crystal  symmetry  case  theory  energy of substitution [eV]
Ca₂AgGa₆Sn  C222  Ba_Ca defect, 1 out of 6  DFT-r2SCAN  -0.30